Simulation summary

rock-salt CrTe, (001)-oriented surface, 14.3 Å slab
functional: PBE
vacuum work function: 4.19 eV

intermetallic PdZn, thin film exposing the (101) face, approx. thickness 9 Å, Au instead of the outermost Zn
functional: PBE
vacuum work function: 5.24 eV

TaNbN<sub>2</sub> (tantalum niobium nitride), thin film exposing the (010) face, ≈12-Å-thick layer, indices in the ordered crystal's lattice basis
functional: LDA
vacuum work function: 4.22 eV

In<sub>2</sub>PSb [R-3m, #166], (11-20)-oriented surface, 8.0 Å slab
functional: PBE
vacuum work function: 4.09 eV

hexagonal CrSi<sub>2</sub>, (0001)-oriented surface, 10.5 Å slab
functional: r2SCAN
remark: doubtful
vacuum work function: 4.20 eV
expt.: CrSi2 (P6222): work function 3.9 eV (approximate mid-value of reported values)

TaSe<sub>2</sub> (tantalum selenide), nanosheet
functional: r2SCAN
vacuum work function: 4.79 eV

intermetallic RuPdZnPb [P4mm, #99], (110)-oriented surface, 9.1 Å slab
functional: r²SCAN+SOC
vacuum work function: 4.38 eV

Sb, thin film exposing the (0001) face, approx. thickness 15 Å, As instead of the outermost Sb
functional: PBE
remark: doubtful
vacuum work function: 4.74 eV

NbSnS<sub>2</sub>Se<sub>2</sub> [Cm, #8], nanosheet, 2-layer
functional: LDA
vacuum work function: 5.82 eV

TiZnTe4 [P2/m], (100) surface, 5.9 Å film
functional: LDA
vacuum work function: 5.37 eV

intermetallic CuSn<sub>4</sub> [Ccce, #68], (110)-oriented surface, 5.7 Å slab
functional: PBE
vacuum work function: 4.24 eV

SiC [R3m], (11-20) surface, 6.2 Å film
functional: r2SCAN
remark: doubtful
vacuum work function: 4.83 eV
expt.: SiC (4H, P63mc): work function 4.5 eV

Cu<sub>2</sub>ZnPbS<sub>4</sub> (copper zinc lead sulfide) [I-4, #82], (100)-oriented surface, 8.3 Å slab
functional: PBE
vacuum work function: 4.57 eV

MnP-type NiSi [Pnma, #62], (001)-oriented surface, 11.2 Å slab
functional: PBE
vacuum work function: 4.44 eV
expt.: NiSi (Pnma): work function 4.84 eV

intermetallic CuAu [C2/m, #12], (010)-oriented surface, 13.7 Å slab
functional: PBE+D3(BJ)
vacuum work function: 4.67 eV

B2 CoFe [Pm-3m, #221], (110)-oriented surface, 11.9 Å slab
functional: vdW-DF
vacuum work function: 4.44 eV

Zr<sub>2</sub>PbSi (zirconium lead silicide) [Pmn2<sub>1</sub>, #31], (100)-oriented surface, 8.0 Å slab
functional: LDA
vacuum work function: 4.07 eV

EuS [Fm-3m], (001) surface, 5.7 Å film
functional: PBEsol
vacuum work function: 2.40 eV
expt.: EuS (cubic, Fm-3m): work function 3.3 eV

VSnS<sub>2</sub>Se<sub>2</sub> [C2/m, #12], nanosheet, 2-layer
functional: LDA
remark: doubtful
vacuum work function: 5.81 eV

HfNbSeSTe<sub>2</sub>, nanosheet
functional: r2SCAN
vacuum work function: 4.81 eV

Ta<sub>2</sub>NbN<sub>3</sub> (tantalum niobium nitride) [Imm2, #44], (010)-oriented surface, 4.5 Å slab
functional: PW91
vacuum work function: 4.02 eV

LaIrGe<sub>3</sub> (lanthanum iridium germanide) [I4mm, #107], (100)-oriented surface, 8.9 Å slab
functional: rev-vdW-DF2
vacuum work function: 4.17 eV

Sc<sub>2</sub>TaNbN<sub>4</sub> (scandium tantalum niobium nitride) [P-6m2, #187], (11-20)-oriented surface, 4.6 Å slab
functional: PBE
vacuum work function: 3.36 eV

IrCoGe2 [P21], (001) surface, 9.6 Å film
functional: PBE
vacuum work function: 4.58 eV

B19 MoIr, (001)-oriented surface, 9.6 Å slab
functional: vdW-DF-cx
vacuum work function: 4.86 eV

rock-salt HfN [Fm-3m, #225], (001)-oriented surface, 4.5 Å slab
functional: r2SCAN
vacuum work function: 2.71 eV
expt.: HfN (Fm-3m): work function 3.7 eV

TaNbP<sub>2</sub> (tantalum niobium phosphide) [Imm2, #44], (100)-oriented surface, 8.3 Å slab
functional: PBEsol
vacuum work function: 4.49 eV

C40 NbSi<sub>2</sub>, (0001)-oriented surface, 6.6 Å slab
functional: PBE
vacuum work function: 4.06 eV
expt.: NbSi2 (P6222): work function 4.34 eV

intermetallic NiCuIn [P3m1, #156], (11-20)-oriented surface, 8.4 Å slab
functional: PBE
vacuum work function: 4.28 eV

Ti<sub>2</sub>ZrCN<sub>2</sub> [P3m1, #156], (11-20)-oriented surface, 6.2 Å slab
functional: LDA
vacuum work function: 3.28 eV

Cu, thin film exposing the (111) face, approx. thickness 10 Å, Pd instead of the outermost Cu
functional: PBE
vacuum work function: 5.20 eV

InGaSe<sub>3</sub> (indium gallium selenide) [R3m, #160], nanosheet, 2-layer
functional: LDA
remark: doubtful
vacuum work function: 6.24 eV